Calculated properties

[r2SCAN ΔSCF] amorphous InGaZnO4 (cooled at 3 K/ps), O atom (neighbours Zn at 2.10 Å (which has 4 O), In at 2.15 Å (6 O), In at 2.18 Å (6 O), In at 2.32 Å (6 O); 2.55 Å from the defect) at interstitial H (charge -1; as H on metal; nearest metals Zn at 1.8 Å, In at 2.0 Å, Zn at 2.1 Å, Ga at 3.1 Å and Ga at 3.4 Å) (remark: not checked against measurements; a learned potential made the glass; usually not the lowest form at this charge; includes a lasting rearrangement of the glass; without the cell's charged background, about 0.2 eV higher per unit of positive charge): core-level O 1s binding-energy shift (relative to its element's mean in the defect-free film) = -0.77 eV
[LAK on r2SCAN geometries] non-crystalline In-Zn oxide of metal composition In:Zn = 1:1, O atom (bonded to 2 In and 2 Zn at 1.97 to 2.24 Å), defect-free, quenched sample 3 (remark: such values missed their lab check; a learned potential made the glass): quadrupole coupling C_Q of ¹⁷O = 2.01 MHz
[rev-vdW-DF2] pseudomorphic Pb film on Mg(0001) (remark: the same calculation in r2SCAN+rVV10 missed its lab check on wetting; a layer relaxed to another structure in this method): energy per atom to add monolayer 3 from the unstrained bulk metal = 0.18 eV
[ωB97M-V/SMD//B3LYP-D4] the aqueous cleavage of the In-N bond of [In(OH)3-NH2]⁻ (a cluster model of InN in an alkali) by acid hydrolysis with H3O⁺, 3 further explicit waters, etchant at 1 mol/L, hydrolysis (remark: this method missed its lab check; includes the metal's uptake of water; the metal may hold too few waters): Gibbs energy of the reactant complex relative to the separated reactants (25 °C) = -115.3 kJ/mol, Gibbs energy of the transition state relative to the separated reactants (In-N breaks, 25 °C) = -70.3 kJ/mol, Gibbs energy of the product complex relative to the separated reactants (25 °C) = -94.9 kJ/mol
[LAK on r2SCAN geometries] amorphous In-Ga-Zn oxide (In:Ga:Zn = 3:1:2), O atom (bonded to 1 Ga and 3 Zn; 2.96 Å from the defect) at an O vacancy holding two H (charge +2; as one H on metal and a hydroxyl; the missing O was bonded to 2 In and 1 Ga; nearest metals Ga at 1.8 Å, In at 2.2 Å, In at 2.4 Å, Ga at 3.4 Å and Zn at 3.5 Å) (remark: such values missed their lab check; a learned potential made the glass): quadrupole coupling C_Q of ¹⁷O = 0.60 MHz
[r2SCAN meta-GGA] B-tantalum pentoxide, barium substituting for tantalum (remark: the spin is unsure; this charge state isn't settled): local moment on the Ba atom (charge 0, in its PAW sphere) = 0.00 μB
[RPBE] MgO (Fm-3m), in shear on (110) along [001], other stresses relaxed (remark: the same calculation in r2SCAN missed its lab check; in r2SCAN an instability sets in before the peak): ideal shear strength (first peak of the true stress) = 37.5 GPa
[ωB97M-V/SMD//B3LYP-D4] first transition state in the aqueous cleavage of the Si-Ge bond of Si(GeH3)(OH)2-GeH3 (a cluster model of SiGe) by HF2⁻ with NH4⁺, 3 further explicit waters, etchant at 1 mol/L, its parts already together, associative path; at this point: Si-F forms: Si-Ge Wiberg bond order (bond to the leaving group) = 0.92, intrinsic atomic orbital charge on the central Si = 1.14 e, intrinsic atomic orbital charge on the leaving Ge = 0.17 e, Si-F Wiberg bond order (forming bond) = 0.19